Computed values

Calculations on MgCdZn5Se7 (space group R3m) with r²SCAN yield an E_f of -0.9 eV/atom.
With HSE06, we obtain for MoNiAl (space group P-6m2) (remark: doubtful) a c44 of 87.73 GPa, a Hill-averaged Poisson ratio of 0.277, a longitudinal wave velocity of the polycrystalline aggregate of 6.125 km s⁻¹, a speed of sound (shear waves, polycrystal) of 3.399 km s⁻¹ and a ΘD (elastic) of 472.4 K.
Calculations on NaAgF6 (space group R-3) (-1% strain applied along the [1-100] axis) with r²SCAN yield a computed lowest direct bandgap of 2.064 eV.
With MS-B86bl, we obtain for ordered Sc0.5In0.5N (space group P3m1) (-3% strain applied along the [1-100] axis) a mean atomic volume of 15 Å³ per atom.
With r²SCAN, we obtain for Y2Sc2CSb2 (space group I4/mmm) a lattice parameter a of 4.492 Å, a unit cell dimension c of 15.68 Å, a ρ of 5.493 g/cm³ and an average distance from each atom to its closest neighbor of 2.573 Å.
Calculations on ordered AlAs0.625Sb0.375 (space group R3m) with optPBE-vdW yield a hole effective mass mh* harmonically averaged over directions of 0.281 m_e.
With r²SCAN+D3(BJ), we obtain for Li2Ba2ZrS5 (space group C2/m) an electron effective mass m* of 0.56 m_e.
With rVV10, we obtain for K2MoBr6 (space group R-3) an electronic density of states near the Fermi level (within about 0.2 eV) of 0.569 states/eV per atom, a spin polarisation of the electronic states near the Fermi level of 100 % and a largest on-site spin moment of 1.629 μB.
With LAK, we obtain for MgAl2GeN4 (space group I-42m) a mean atomic volume of 11 Å³ per atom.
With HSE06, we obtain for ordered Cd0.6Zn0.4Se0.6S0.2Te0.2 (space group Cm) (-1% strain applied along the [010] axis) a lowest zone-center optical phonon frequency (negative if imaginary) of 34.92 1/cm.
With AM05, we obtain for Ti2MoPd (space group P4/mmm) an electronic density of states near the Fermi level (within about 0.2 eV) of 0.700 states/eV per atom and a Fermi-surface average of vF of 3.277 10⁵ m/s.
Calculations on CsRbAuF6 (space group Cm) (+3% isotropic strain within the (010) plane) with HSE06 yield a mean atomic volume of 20 Å³ per atom.